formula & space group & theory & result \\
\hline
NbIrB3 & Cmcm & r²SCAN & unscreened plasma frequency 4.43 eV; root-mean-square Fermi velocity 5.44 ×10⁵ m/s; bulk resistivity × electron mean free path 14.7 ×10⁻¹⁶ Ω m²; plasma frequency along the direction where it is lowest 3.14 eV; maximum Drude plasma frequency 5.22 eV; resistivity × MFP along the best axis 11.0 ×10⁻¹⁶ Ω m² \\
La3Co4P4 & Immm & r²SCAN & unscreened plasma frequency 2.40 eV; root-mean-square Fermi velocity 2.29 ×10⁵ m/s; bulk resistivity × electron mean free path 21.7 ×10⁻¹⁶ Ω m²; plasma frequency along the direction where it is lowest 2.22 eV; maximum Drude plasma frequency 2.64 eV; resistivity × MFP along the best axis 19.4 ×10⁻¹⁶ Ω m² \\
MoSb$_{4}$Ti & Cm & r²SCAN & unscreened plasma frequency 0.71 eV; root-mean-square Fermi velocity 2.05 ×10⁵ m/s; bulk resistivity × electron mean free path 225 ×10⁻¹⁶ Ω m²; plasma frequency along the direction where it is lowest 0.60 eV; maximum Drude plasma frequency 0.81 eV; resistivity × MFP along the best axis 189 ×10⁻¹⁶ Ω m² \\
FeMn$_{3}$Sc$_{2}$ & Cmcm & r²SCAN & unscreened plasma frequency 2.13 eV; root-mean-square Fermi velocity 2.36 ×10⁵ m/s; bulk resistivity × electron mean free path 28.3 ×10⁻¹⁶ Ω m²; plasma frequency along the direction where it is lowest 1.71 eV; maximum Drude plasma frequency 2.33 eV; resistivity × MFP along the best axis 24.0 ×10⁻¹⁶ Ω m² \\
HfRu4Al3 & Pmmm & r²SCAN & unscreened plasma frequency 5.15 eV; root-mean-square Fermi velocity 4.40 ×10⁵ m/s; bulk resistivity × electron mean free path 9.66 ×10⁻¹⁶ Ω m²; plasma frequency along the direction where it is lowest 4.12 eV; maximum Drude plasma frequency 6.42 eV; resistivity × MFP along the best axis 6.50 ×10⁻¹⁶ Ω m² \\
TaRuRhAl & F-43m & r²SCAN & unscreened plasma frequency 3.52 eV; root-mean-square Fermi velocity 3.43 ×10⁵ m/s; bulk resistivity × electron mean free path 14.3 ×10⁻¹⁶ Ω m²; degree of spin polarization of the current 40 % \\
Cr$_{2}$TiV$_{6}$ & C2/m & r²SCAN & unscreened plasma frequency 4.31 eV; root-mean-square Fermi velocity 2.76 ×10⁵ m/s; bulk resistivity × electron mean free path 7.92 ×10⁻¹⁶ Ω m²; plasma frequency along the direction where it is lowest 3.45 eV; maximum Drude plasma frequency 5.48 eV; resistivity × MFP along the best axis 4.88 ×10⁻¹⁶ Ω m² \\
Au$_{2}$Ge$_{2}$MgSr & P-3m1 & r²SCAN & unscreened plasma frequency 4.53 eV; root-mean-square Fermi velocity 6.94 ×10⁵ m/s; bulk resistivity × electron mean free path 17.2 ×10⁻¹⁶ Ω m²; plasma frequency along the direction where it is lowest 4.08 eV; maximum Drude plasma frequency 4.74 eV; resistivity × MFP along the best axis 16.2 ×10⁻¹⁶ Ω m² \\
GaLa$_{3}$ & Pm-3m & r²SCAN & unscreened plasma frequency 4.21 eV; root-mean-square Fermi velocity 3.67 ×10⁵ m/s; bulk resistivity × electron mean free path 11.3 ×10⁻¹⁶ Ω m² \\
N$_{5}$NaTa$_{3}$ & Cmcm & r²SCAN & unscreened plasma frequency 2.46 eV; root-mean-square Fermi velocity 3.26 ×10⁵ m/s; bulk resistivity × electron mean free path 27.8 ×10⁻¹⁶ Ω m²; plasma frequency along the direction where it is lowest 2.39 eV; maximum Drude plasma frequency 2.57 eV; resistivity × MFP along the best axis 26.2 ×10⁻¹⁶ Ω m² \\
Mg5Au2Bi2 & Cmce & r²SCAN & unscreened plasma frequency 3.46 eV; root-mean-square Fermi velocity 5.66 ×10⁵ m/s; bulk resistivity × electron mean free path 25.4 ×10⁻¹⁶ Ω m²; plasma frequency along the direction where it is lowest 3.26 eV; maximum Drude plasma frequency 3.76 eV; resistivity × MFP along the best axis 23.1 ×10⁻¹⁶ Ω m² \\
YCo2Cu & R3m & r²SCAN & unscreened plasma frequency 3.78 eV; root-mean-square Fermi velocity 4.31 ×10⁵ m/s; bulk resistivity × electron mean free path 16.3 ×10⁻¹⁶ Ω m²; plasma frequency along the direction where it is lowest 3.05 eV; maximum Drude plasma frequency 4.10 eV; resistivity × MFP along the best axis 14.0 ×10⁻¹⁶ Ω m² \\
Cu$_{3}$Ni$_{2}$Sc$_{4}$ & P-3m1 & r²SCAN & unscreened plasma frequency 3.60 eV; root-mean-square Fermi velocity 3.54 ×10⁵ m/s; bulk resistivity × electron mean free path 14.7 ×10⁻¹⁶ Ω m²; plasma frequency along the direction where it is lowest 3.22 eV; maximum Drude plasma frequency 3.77 eV; resistivity × MFP along the best axis 13.4 ×10⁻¹⁶ Ω m² \\
VMoIrSi & F-43m & r²SCAN & unscreened plasma frequency 2.72 eV; root-mean-square Fermi velocity 4.00 ×10⁵ m/s; bulk resistivity × electron mean free path 28.5 ×10⁻¹⁶ Ω m² \\
Sr$_{2}$MnCmO$_{6}$ & P2$_{1}$/c & r²SCAN+U & unscreened plasma frequency 2.26 eV; root-mean-square Fermi velocity 2.90 ×10⁵ m/s; bulk resistivity × electron mean free path 29.5 ×10⁻¹⁶ Ω m²; plasma frequency along the direction where it is lowest 2.21 eV; maximum Drude plasma frequency 2.32 eV; resistivity × MFP along the best axis 28.6 ×10⁻¹⁶ Ω m² \\
GaO$_{4}$Zn$_{3}$ & I-42m & r²SCAN & unscreened plasma frequency 3.99 eV; root-mean-square Fermi velocity 8.70 ×10⁵ m/s; bulk resistivity × electron mean free path 27.0 ×10⁻¹⁶ Ω m²; plasma frequency along the direction where it is lowest 3.97 eV; maximum Drude plasma frequency 4.00 eV; resistivity × MFP along the best axis 26.6 ×10⁻¹⁶ Ω m² \\
GeZr$_{3}$ & P4$_{2}$/n & r²SCAN & unscreened plasma frequency 1.50 eV; root-mean-square Fermi velocity 1.34 ×10⁵ m/s; bulk resistivity × electron mean free path 32.2 ×10⁻¹⁶ Ω m²; plasma frequency along the direction where it is lowest 1.35 eV; maximum Drude plasma frequency 1.76 eV; resistivity × MFP along the best axis 24.0 ×10⁻¹⁶ Ω m² \\
La2NiPt3Ge4 & P-4m2 & r²SCAN & unscreened plasma frequency 4.25 eV; root-mean-square Fermi velocity 4.73 ×10⁵ m/s; bulk resistivity × electron mean free path 13.7 ×10⁻¹⁶ Ω m²; plasma frequency along the direction where it is lowest 2.17 eV; maximum Drude plasma frequency 4.97 eV; resistivity × MFP along the best axis 10.1 ×10⁻¹⁶ Ω m² \\
Ca$_{7}$Pt$_{4}$Sn$_{13}$ & P4/m & r²SCAN & unscreened plasma frequency 2.58 eV; root-mean-square Fermi velocity 3.84 ×10⁵ m/s; bulk resistivity × electron mean free path 30.8 ×10⁻¹⁶ Ω m²; plasma frequency along the direction where it is lowest 1.97 eV; maximum Drude plasma frequency 3.49 eV; resistivity × MFP along the best axis 17.8 ×10⁻¹⁶ Ω m² \\
BMgPtRh$_{2}$ & P4/mmm & r²SCAN & unscreened plasma frequency 3.94 eV; root-mean-square Fermi velocity 3.39 ×10⁵ m/s; bulk resistivity × electron mean free path 11.8 ×10⁻¹⁶ Ω m²; plasma frequency along the direction where it is lowest 3.55 eV; maximum Drude plasma frequency 4.12 eV; resistivity × MFP along the best axis 10.8 ×10⁻¹⁶ Ω m² \\
Ge$_{4}$IrNi$_{3}$Sc$_{2}$ & P-4m2 & r²SCAN & unscreened plasma frequency 4.37 eV; root-mean-square Fermi velocity 5.18 ×10⁵ m/s; bulk resistivity × electron mean free path 13.8 ×10⁻¹⁶ Ω m²; plasma frequency along the direction where it is lowest 4.29 eV; maximum Drude plasma frequency 4.41 eV; resistivity × MFP along the best axis 13.5 ×10⁻¹⁶ Ω m² \\
Ba$_{3}$O$_{5}$Pt & P4/mbm & r²SCAN & unscreened plasma frequency 0.92 eV; root-mean-square Fermi velocity 0.87 ×10⁵ m/s; bulk resistivity × electron mean free path 52.9 ×10⁻¹⁶ Ω m²; plasma frequency along the direction where it is lowest 0.85 eV; maximum Drude plasma frequency 0.95 eV; resistivity × MFP along the best axis 49.8 ×10⁻¹⁶ Ω m² \\
L21 AlNi$_{2}$Sc & - & r²SCAN & unscreened plasma frequency 5.41 eV; root-mean-square Fermi velocity 5.30 ×10⁵ m/s; bulk resistivity × electron mean free path 9.01 ×10⁻¹⁶ Ω m² \\
Mg2Pd2Bi & P4/mbm & r²SCAN & unscreened plasma frequency 5.91 eV; root-mean-square Fermi velocity 8.99 ×10⁵ m/s; bulk resistivity × electron mean free path 13.6 ×10⁻¹⁶ Ω m²; plasma frequency along the direction where it is lowest 5.11 eV; maximum Drude plasma frequency 7.24 eV; resistivity × MFP along the best axis 10.1 ×10⁻¹⁶ Ω m² \\